aluminum indium arsenide (Al<sub>2</sub>InAs<sub>3</sub>) (Cmc2<sub>1</sub>, no. 36), -0.75% uniaxial strain parallel to [001]; HSE06; longest In bond length in the first coordination shell 2.639 Å; average lateral strain 0.151 %
Pt-Zn compound PtZn<sub>7</sub> (Fm-3m, no. 225), +1.5% biaxial strain in (110), no Poisson relaxation; WC; density of electronic states g(E) within roughly 0.2 eV on either side of the Fermi level 0.226 states/eV per atom; average in-plane stress (σ<sub>xx</sub> + σ<sub>yy</sub>)/2 (tensile > 0) 3.933 GPa
GeFBr (C2/m); r²SCAN+rVV10; hole conductivity effective mass (directional harmonic mean) 0.869 m0
vanadium chloride (VCl<sub>3</sub>) (C2/c, no. 15), P = 2 GPa; r²SCAN+D3(BJ); largest atomic spin magnetic moment 1.908 Bohr magnetons
Fe-Ta-Ga compound FeTa<sub>2</sub>Ga<sub>2</sub> (P4/mbm, no. 127); rSCAN; density of electronic states g(E) within roughly 0.2 eV on either side of the Fermi level 0.435 states/eV per atom; spin polarisation near the Fermi level -5.18 %; largest atomic spin magnetic moment 2.653 Bohr magnetons
Ca2CdZnO2S2 (P3m1); rVV10; enthalpy of formation -1.95 eV atom⁻¹
cubic perovskite TiSrO<sub>3</sub>, (111)-plane biaxial strain: +2.4%; mBEEF; E(ε) − E(0) 14.95 meV/atom; average in-plane stress (σ<sub>xx</sub> + σ<sub>yy</sub>)/2 (tensile > 0) 8.563 GPa
NbScSnBaO<sub>6</sub> (R3m, no. 160); PBEsol; mean atomic volume 13.7 Å3/atom
Sn5C2Ge3 (R3m); PET-OMAD-S (machine-learned potential); lowest q = 0 optical phonon frequency ν<sub>opt</sub> (minus sign if imaginary) 27.12 cm-1
magnesium gallium tin nitride (MgGa<sub>2</sub>SnN<sub>4</sub>) (Amm2, no. 38); r²SCANh; calculated band gap E<sub>g</sub> 1.17 eV
LuTeF (Cmcm, no. 63); vdW-DF; electron effective mass 1.71 m0
Nb<sub>2</sub>Ti<sub>2</sub>CN (P3m1, no. 156); PET-OMAD-S (machine-learned potential); bulk modulus 169 GPa
lithium gold bromide (LiAuBr<sub>2</sub>) (R-3m, no. 166); r²SCAN+D3(BJ); hole conductivity effective mass (directional harmonic mean) 1.342 m0
Gd-Rh-Al compound Gd<sub>2</sub>Rh<sub>3</sub>Al (R-3m, no. 166), P = 7.5 GPa; r2SCAN; net magnetization 2.38 Bohr magnetons per atom
W-Co-Ni-Ga compound W<sub>2</sub>Co<sub>8</sub>NiGa (P3m1, no. 156); r2SCAN (remark: doubtful: it includes the strain energy of another functional's geometry); enthalpy of formation 0.13 eV atom⁻¹
Pt-Pd compound Pt<sub>7</sub>Pd (Fm-3m, no. 225), +2.25% biaxial strain in (001), no Poisson relaxation; r2SCAN; mean distance to the closest neighbouring atom 2.816 Å; d<sub>min</sub>(Pt–first shell) 2.816 Å; longest Pt bond length in the first coordination shell 2.847 Å